Formula, System, Method, Remark, log10 of the ratio of the uptake rate on W(110) to that on Si3N4 at 150 °C, log10 of the ratio of the uptake rate on W(110) to that on Si3N4 at 250 °C, log10 of the ratio of the uptake rate on W(110) to that on Si3N4 at 350 °C
bare W(110) versus amorphous Si3N4 with 4.3 NH2 and 4.3 NH per nm², "initial uptake of bis(ethylbenzene)molybdenum after the inhibitor acetylacetone (enol) (100 Pa; a layer with a one-molecule gap in each cell wherever it stays), precursor at 10 Pa", transition-state theory on rev-vdW-DF2//r2SCAN+rVV10 (no better than guessing on published processes), "this method missed its lab check on sticking probabilities; first steps on ideal surfaces, not a film's selectivity; one patch of a glass that a learned potential made; the slab has a lower form; this approach missed its lab check on selectivity; uptake on Si3N4 is rough", 19.3, 16.9, 15.3